Within DFT (PBEsol), Y substituting for Sn in alpha-PbO2-type SnO2 [Pbcn, #60] (1/8 substitution) is found to have a M_tot per cell of 1 μB and a maximum atom-resolved spin moment of 0.130 μB. A neutral Na-on-Sc antisite in ScNaCs2H6 [Fm-3m, #225] (40 atoms per supercell) was studied in SCAN, where its M_tot per cell equals 2 μB and its maximum atom-resolved spin moment equals 0.090 μB. Within DFT-LDA, C substituting for N (next to 2 Ga and 2 In) in Ga3InN4 [Pmm2, #25] (1/16 substitution) (remark: doubtful: the moment doesn't fit the electron count, so bands are partly filled on this k-mesh) is found to have a M_tot per cell of 0.852 μB and a maximum atom-resolved spin moment of 0.419 μB. Within DFT-LDA, a neutral Br vacancy in HgAg2Br2I2 [P2, #3] (28 atoms per supercell) (remark: doubtful: the moment doesn't fit the electron count, so bands are partly filled on this k-mesh) is found to have a M_tot per cell of 0.582 μB and a maximum atom-resolved spin moment of 0.117 μB. A neutral K vacancy in AuKI4 [P2_1/c, #14] (24 atoms per supercell) was studied in r²SCAN-L, where its M_tot per cell equals 1.015 μB and its maximum atom-resolved spin moment equals 0.123 μB. Within TASK, Be substituting for Fe in R-phase FeBiO3 (1/8 substitution) is found to have a M_tot per cell of 4 μB and a maximum atom-resolved spin moment of 4.123 μB. A neutral Co-on-Sb antisite in CoSb2O6 [P-31m, #162] (27 atoms per supercell) was studied in DFT-LDA (remark: not the ground state), where its M_tot per cell equals 11 μB and its maximum atom-resolved spin moment equals 2.679 μB. Zn substituting for Ga in TlGaF6 [R-3] (1 in 4) was studied in HSE06 hybrid DFT, where its M_tot per cell equals 1 μB. Sc substituting for Ag in chalcopyrite GaAgS2 (1/16 substitution) was studied in DFT (PBEsol) (remark: doubtful: the moment doesn't fit the electron count, so bands are partly filled on this k-mesh), where its M_tot per cell equals 1.75 μB and its maximum atom-resolved spin moment equals 0.544 μB. Within rSCAN, Re substituting for Sc in 2H-CuScO2 [P6_3/mmc, #194] (25% Re doping) is found to have a M_tot per cell of 2 μB and a maximum atom-resolved spin moment of 1.186 μB. Within HISS, P substituting for O (site 2 of 3) in h-Fe3O4 [Cmcm, #63] (1/24 substitution) is found to have a M_tot per cell of 7 μB and a maximum atom-resolved spin moment of 4.169 μB. Within r2SCAN meta-GGA, Cr substituting for Cu in Cu2MgSiS4 [Pmn2_1, #31] (1/8 substitution) is found to have a M_tot per cell of 5 μB and a maximum atom-resolved spin moment of 3.875 μB. Within DFT (PBEsol), P substituting for S in TlGdS2 [R-3m, #166] (12.5% P doping) (remark: doubtful) is found to have a M_tot per cell of 27.56 μB and a maximum atom-resolved spin moment of 6.919 μB. Within r²SCAN+D3(BJ)-ATM, a neutral native Sc interstitial in BiSc2SbTe6 [Cm, #8] (30 atoms per supercell) (remark: doubtful: the moment doesn't fit the electron count, so bands are partly filled on this k-mesh) is found to have a M_tot per cell of 2.553 μB and a maximum atom-resolved spin moment of 0.312 μB. Within DFT (PBEsol), Se substituting for Si (site 1 of 7) in 21R-SiC (14.3% Se doping) (remark: doubtful: the cell isn't fully relaxed) is found to have a M_tot per cell of 0.151 μB and a maximum atom-resolved spin moment of 0.074 μB. Within r2SCAN meta-GGA, Ge substituting for V in MgCo2V2O8 [C2/m] (1 in 4) is found to have a M_tot per cell of 13 μB and a maximum atom-resolved spin moment of 2.816 μB. Sn substituting for In in Al2InNP2 [Imm2, #44] (1/5 substitution) was studied in HLE17, where its M_tot per cell equals 0.922 μB and its maximum atom-resolved spin moment equals 0.152 μB. Sn substituting for Al (site 4 of 4) in InAl2PAs2 [P3m1] (1 in 16) was studied in r²SCAN+D3(BJ) (remark: doubtful: the moment doesn't fit the electron count, so bands are partly filled on this k-mesh), where its M_tot per cell equals 0.556 μB and its maximum atom-resolved spin moment equals 0.083 μB. A neutral Te vacancy (next to 6 Pb) in Pb3SnSe2Te2 [P4mm] (32-atom cell) was studied in TM (remark: doubtful), where its M_tot per cell equals 0.282 μB and its maximum atom-resolved spin moment equals 0.032 μB. Within SOGGA, Te substituting for Se (site 2 of 3) in GaMnLa3Se7 [P6_3, #173] (1/28 substitution) (remark: not the ground state) is found to have a M_tot per cell of 20 μB and a maximum atom-resolved spin moment of 4.215 μB. Mo substituting for Zn in trirutile Ta2ZnO6 (1/4 substitution) was studied in r2SCAN meta-GGA, where its M_tot per cell equals 2 μB. Within r2SCAN meta-GGA, Cd substituting for Ga (site 3 of 3) in Ga3Cu4ScO8 [P2/m, #10] (1/6 substitution) is found to have a M_tot per cell of 1 μB and a maximum atom-resolved spin moment of 0.127 μB. Within DFT (PBEsol), Te substituting for Ga in chalcopyrite GaAgSe2 [I-42d, #122] (25% Te doping) is found to have a M_tot per cell of 0.914 μB and a maximum atom-resolved spin moment of 0.230 μB. Within DFT (PBEsol), Lu substituting for Ta in beta-TaNO [P21/c] (25% Lu) (remark: doubtful) is found to have a M_tot per cell of 0.392 μB and a maximum atom-resolved spin moment of 0.137 μB. Within DFT (PBEsol), Gd substituting for La in LaK3F6 [C2/m, #12] (1/4 substitution) is found to have a M_tot per cell of 7 μB and a maximum atom-resolved spin moment of 6.848 μB. Bi substituting for Hf in monoclinic Mo2HfO8 [C2/c, #15] (1/4 substitution) was studied in r2SCAN meta-GGA, where its M_tot per cell equals 1 μB and its maximum atom-resolved spin moment equals 0.153 μB. Within r2SCAN meta-GGA, a neutral N-on-C antisite in PbC2N2S2 [C2/c, #15] (28 atoms per supercell) is found to have a M_tot per cell of 1 μB and a maximum atom-resolved spin moment of 0.698 μB. Bi substituting for Hg (next to 1 S and 3 Se) in Hg2Cd4S5Se [P3m1, #156] (1/6 substitution) was studied in vdW-DF-cx (remark: doubtful: the moment doesn't fit the electron count, so bands are partly filled on this k-mesh), where its M_tot per cell equals 0.613 μB and its maximum atom-resolved spin moment equals 0.028 μB. Within DFT (PBEsol), Ta substituting for Mo in wolframite-type MoNiO4 [P2/c, #13] (1/4 substitution) (remark: doubtful) is found to have a M_tot per cell of 6.999 μB. Sn substituting for Mn in AlMn [Pm-3m, #221] (1/16 substitution) was studied in r2SCAN meta-GGA (remark: doubtful), where its M_tot per cell equals 47.81 μB. N substituting for O (site 8 of 8) in Al2TaNbO8 [Cm] (6.25% N) was studied in DFT (PBEsol), where its M_tot per cell equals 1 μB and its maximum atom-resolved spin moment equals 0.518 μB. Ge substituting for Bi in KP2BiSe6 [P2_1, #4] (1/4 substitution) was studied in r2SCAN meta-GGA, where its M_tot per cell equals 1 μB and its maximum atom-resolved spin moment equals 0.173 μB.